Simulation summary

Crystal & Case & Functional & Remark & O 1s binding energy shift without final-state effects, relative to the O average in the defect-free film [eV] & Initial-state ΔBE(O 1s) vs. the same atom without the defect [eV] \\
\hline
InGaZnO$_{4}$ (amorphous, low density, 4.75 g/cm³) & O atom (bonded to 1 In and 2 Ga; 2.85 Å from the defect) at an O vacancy holding one H (charge +1; as H on metal; the missing O was bonded to 1 In, 2 Ga and 1 Zn; nearest metals Ga at 1.9 Å, Ga at 2.2 Å, In at 2.3 Å, Zn at 2.5 Å and Ga at 3.0 Å) & r2SCAN meta-GGA & not checked against measurements; a learned potential made the glass; without the cell's charged background, about 0.2 eV higher per unit of positive charge; with the core hole its sign may differ & -0.03 & 0.02 \\
a-In–Ga–Zn–O with cation ratio In:Ga:Zn = 2:1:1 & O atom (bonded to 1 In, 1 Ga and 1 Zn; 2.71 Å from the defect) at an O vacancy holding one H (charge +1; as H on metal; the missing O was bonded to 2 Ga and 1 Zn; nearest metals Ga at 1.8 Å, Zn at 1.9 Å, Ga at 2.6 Å, Ga at 2.7 Å and Ga at 3.7 Å) & r2SCAN meta-GGA & not checked against measurements; a learned potential made the glass; without the cell's charged background, about 0.2 eV higher per unit of positive charge; with the core hole its sign may differ & 0.42 & 0.03 \\
a-In–Ga–Zn–O with cation ratio In:Ga:Zn = 3:1:2 & O atom (bonded to 2 In and 1 Ga; 3.06 Å from the defect) at an O vacancy holding two H (charge +2; as one H on metal and a hydroxyl; the missing O was bonded to 2 In and 1 Ga; nearest metals In at 2.1 Å, In at 2.4 Å, Ga at 2.4 Å, Ga at 3.2 Å and Zn at 3.5 Å) & r2SCAN meta-GGA & not checked against measurements; a learned potential made the glass; without the cell's charged background, about 0.2 eV higher per unit of positive charge; with the core hole its sign may differ & 0.42 & 0.34 \\
In-Zn-O in the amorphous phase (In:Zn at. ratio 1:1) & O atom (bonded to 3 In and 1 Zn; 3.39 Å from the defect) at interstitial H (charge -1; as a hydroxyl; nearest metals In at 2.6 Å, In at 2.6 Å, Zn at 2.7 Å, In at 2.7 Å and In at 2.9 Å) & r2SCAN meta-GGA & not checked against measurements; a learned potential made the glass; it may ionize in a larger cell; metals trap two of the electrons, and in HSE06 such forms are almost never as stable as charge +1; without the cell's charged background, about 0.2 eV higher per unit of positive charge; with the core hole its sign may differ & -0.01 & -0.12 \\
a-In–Ga–Zn–O with cation ratio In:Ga:Zn = 4:2:3 & O atom (bonded to 3 In and 1 Ga; 3.19 Å from the defect) at an O vacancy (charge 0; the missing O was bonded to 3 In; nearest metals In at 1.6 Å, In at 2.0 Å, In at 2.2 Å, Ga at 3.0 Å and Zn at 3.2 Å) & r2SCAN meta-GGA & not checked against measurements; a learned potential made the glass; with the core hole its sign may differ & 0.20 & -0.16 \\
Ga-Zn-O in the amorphous phase (Ga:Zn at. ratio 1:5) & O atom (bonded to 1 Ga and 3 Zn; 2.98 Å from the defect) at an O vacancy (charge 0; the missing O was bonded to 2 Ga and 1 Zn; nearest metals Ga at 1.4 Å, Ga at 1.6 Å, Zn at 1.7 Å, Zn at 3.3 Å and Zn at 3.4 Å) & r2SCAN meta-GGA & not checked against measurements; a learned potential made the glass; with the core hole its sign may differ & 0.13 & -0.11 \\
a-In–Ga–Zn–O with cation ratio In:Ga:Zn = 10:1:1 & O atom (bonded to 2 In and 2 Zn; 2.55 Å from the defect) at interstitial H (charge -1; as a hydroxyl; nearest metals In at 2.5 Å, In at 2.6 Å, In at 2.8 Å, In at 2.8 Å and Zn at 3.4 Å) & r2SCAN meta-GGA & not checked against measurements; a learned potential made the glass; it may ionize in a larger cell; metals trap two of the electrons, and in HSE06 such forms are almost never as stable as charge +1; without the cell's charged background, about 0.2 eV higher per unit of positive charge; with the core hole its sign may differ & 0.48 & 0.29 \\
amorphous In-Ga oxide (In:Ga = 3:1) & O atom (bonded to 4 In; 3.50 Å from the defect) at an O vacancy (charge 0; the missing O was bonded to 2 In and 1 Ga; nearest metals Ga at 1.6 Å, In at 2.2 Å, In at 2.6 Å, Ga at 3.0 Å and In at 3.6 Å) & r2SCAN meta-GGA & not checked against measurements; a learned potential made the glass; with the core hole its sign may differ & 0.02 & -0.22 \\
amorphous In-Ga-Zn oxide (In:Ga:Zn = 1:1:4) & O atom (bonded to 1 In and 2 Zn; 2.93 Å from the defect) at an O vacancy holding two H (charge 0; as two H on metals; the missing O was bonded to 1 Ga and 2 Zn; nearest metals Zn at 1.8 Å, Zn at 1.9 Å, Ga at 2.4 Å, Zn at 3.3 Å and Ga at 3.3 Å) & r2SCAN meta-GGA & not checked against measurements; a learned potential made the glass; with the core hole its sign may differ & -0.54 & 0.08 \\
amorphous Ga-Zn oxide (Ga:Zn = 5:1) & O atom (bonded to 2 Ga and 1 Zn; 3.13 Å from the defect) at interstitial H (charge -1; as H on metal; nearest metals Ga at 1.5 Å, Ga at 2.0 Å, Ga at 3.2 Å, Zn at 3.3 Å and Ga at 3.6 Å) & r2SCAN meta-GGA & not checked against measurements; a learned potential made the glass; usually not the lowest form at this charge; includes a lasting rearrangement of the glass; without the cell's charged background, about 0.2 eV higher per unit of positive charge; with the core hole its sign may differ & -0.12 & -0.11 \\